Sc3S4 [Cmmm] | derived from the RPA on formation and cohesion (on r2SCAN's orbitals) | RPA heat of formation per unit mass 5.553 kJ/g